MgCd3Se2Te2 (space group Cmm2) by DFT (LDA) → heat of formation -0.57 eV/atom
Ti7AlN2 (space group Fm-3m) by DFT-PBEsol → heat of formation -0.94 eV/atom
GaSiCN (space group P3m1) by hybrid DFT (HSE06) → heat of formation -0.49 eV/atom
LuScO2S (space group P4mm) by DFT-PBEsol → heat of formation -3.10 eV/atom